## Ti diffusion along the (11-24)[1-100] symmetric tilt grain boundary in hcp Ru
DFT-r2SCAN results
remark: this method missed its lab check
E_segr vs the solute in its ground-state site in bulk Ru (<0 = bound): -0.36 eV